DFT results

At the DFT (r2SCAN) level, SrCu<sub>3</sub>O<sub>4</sub> (Cmmm) shows a net magnetic moment of 0.12 μB/atom.
At the WC level, TiCo2In (Fm-3m) shows a net magnetic moment of 0.27 μB/atom.
At the DFT-PBEsol level, La<sub>3</sub>Fe<sub>2</sub>RuCo<sub>6</sub> (C2/m) (remark: doubtful: it relaxed to a cell whose proportions differ from the given one's by over 8%) shows a net magnetic moment of 0.69 μB/atom.
At the r2SCAN+rVV10 level, BaSrLaRuO6 (R3) (+1.5% uniaxial strain along [11-20]) (remark: not the ground state) shows a net magnetic moment of 0.30 μB/atom.
At the vdW-DF-cx level, NiPtGe (F-43m) (lattice fixed to that of PdPtGe) shows a net magnetic moment of 0.00 μB/atom.
According to r2SCAN+SOC, PtMn (Pm-3m) (remark: not the ground state) has a net magnetic moment of 2.29 μB/atom.
According to PBEsol+SOC, TaIrCoAl (R3m) (-3% equibiaxial strain in (110)) has a net magnetic moment of 0.00 μB/atom.
At the v2-sregTM level, Gd2MnFe2 (Immm) (at 2.5 GPa) (remark: doubtful: the cells may be in different spin or electronic states, so their differences needn't come from the stated change) shows a net magnetic moment of 2.47 μB/atom.
According to DFT (LDA), Mn<sub>2</sub>Fe<sub>4</sub>Al<sub>3</sub>In<sub>3</sub> (I4/mmm) has a net magnetic moment of 0.89 μB/atom.
According to r2SCAN+rVV10, CoGa<sub>2</sub>Se<sub>4</sub> (I-42m) (+0.75% equibiaxial strain in (001)) has a net magnetic moment of 0.00 μB/atom.
At the WC level, PdNi<sub>2</sub>Al (P4/mmm) (under 5 GPa) shows a net magnetic moment of 0.16 μB/atom.
At the DFT (r2SCAN) level, Ta<sub>2</sub>V<sub>2</sub>WFe (P4mm) (remark: doubtful) shows a net magnetic moment of 0.01 μB/atom.
According to MS1, CrIr<sub>3</sub> (P2/m) (remark: not the ground state) has a net magnetic moment of 0.00 μB/atom.
According to DFT (r2SCAN), CoPt<sub>2</sub>Fe<sub>2</sub> (I4mm) has a net magnetic moment of 1.80 μB/atom.
At the DFT (r2SCAN) level, MoCu<sub>3</sub> (Pm-3m) (remark: not the ground state) shows a net magnetic moment of 0.54 μB/atom.
According to r2SCAN+rVV10, VNi<sub>2</sub>Pd (P4/mmm) has a net magnetic moment of 0.29 μB/atom.
Experiment gives Fe2B (Al2Cu type, I4/mcm) at ambient pressure a saturation moment per atom of 1.28 μB (bulk magnetic measurements). At the r2SCAN+SOC level, tetragonal Fe<sub>2</sub>B (I4/mcm) (under 16 GPa) shows a net magnetic moment of 1.48 μB/atom.
According to r2SCAN+rVV10, KMnF<sub>2</sub>Cl<sub>2</sub> (P4/mmm) has a net magnetic moment of 0.67 μB/atom.
At the hybrid DFT (HSE06) level, HfCo<sub>2</sub>Au (P4/mmm) shows a net magnetic moment of 0.43 μB/atom.
According to AM05, FeCo<sub>3</sub>Pt<sub>2</sub> (P2/m) has a net magnetic moment of 1.41 μB/atom.
At the DFT (r2SCAN) level, CrSbF<sub>6</sub> (R-3) (shear strain of +3% between the [1-100] and [0001] directions) (remark: doubtful: it relaxed to a cell whose proportions differ from the given one's by over 8%) shows a net magnetic moment of 0.38 μB/atom.
At the SCAN level, ZnFeP<sub>2</sub>O<sub>7</sub> (P1) shows a net magnetic moment of 0.36 μB/atom.
At the DFT-PBEsol level, ZnV<sub>2</sub>Te<sub>4</sub> (C2/m) shows a net magnetic moment of 0.57 μB/atom.
According to MS0, NiO (R-3m) (uniaxial strain ε = -1.5% along [11-20]) has a net magnetic moment of 0.00 μB/atom.